We ran rev-vdW-DF2 on the band of the Si-O stretch of O bonded to Al and Si (mixed with the Al-O stretch of O bonded to Al and Si; one mode per cell) at the reacting site before the step Al-O-H* + Hf(NMe2)4 → Al-O-Hf(NMe2)3* + HNMe2 (earlier: AlMe3 monomer binds at O-H and loses Me as CH4, then H2O replaces the grafted group's Me with OH, releasing CH4 (twice)) on (101)-oriented alpha-cristobalite SiO₂ with 4.9 Q3 Si-OH surface sites per nm² (1.6 nm² cell) and found that its mean length of the bonds involved in the stretch is 1.600 Å.